We ran HSE12s on neutral interstitial zinc in intermetallic Ca<sub>2</sub>Pt<sub>4</sub>ZnSn<sub>3</sub> (P-4m2) (30-atom host supercell) and found that its density of states within about 0.4 eV of the Fermi level is 0.374 states/eV per atom. When a neutral iridium-on-nickel antisite defect in intermetallic Hf<sub>5</sub>IrNi<sub>2</sub> (Fmmm) (32-atom host supercell) is calculated with r2SCAN, the density of states within about 0.4 eV of the Fermi level is 0.909 states/eV per atom.